DFT results

crystal & case & functional & remark & reaction energy with each species adsorbed separately [eV] \\
\hline
reaction HfCpCl* → HfCl* + (Cp)* on Hf/N-terminated HfN(100) & - & RPBE//rev-vdW-DF2 & this method puts whole depositions too far uphill & 1.43 \\
reaction HI* → H* + I* on Rh(111) precovered with 1.9 (MeCp) per nm² & 1.57 nm² surface supercell & rev-vdW-DF2 & not checked against measurements; a bond is so stretched that an adsorbate may be little more than its pieces; includes a transfer of charge that depends on the cell, and is probably overstated & -1.97 \\
surface reaction N$_{2}$H$_{4}$(ads) → 2 NH$_{2}$(ads) on Ir(211) with NH preadsorbed at a coverage of 9.1 nm⁻² & 1.09 nm² surface supercell & r2SCAN+rVV10//rev-vdW-DF2 & not checked against measurements; the layer rearranges into a higher form than its reference, and a lower one may exist & -1.13 \\
reaction Ni(tmeda)Cl2* → Ni(CH3N(CH3)CH2CHN(CH3)CH3)Cl2* + H* on Ni/Si-terminated NiSi(010) (axes b < a < c) & tmeda: tetramethylethylenediamine & rev-vdW-DF2 & this method puts whole depositions too far uphill & -0.13 \\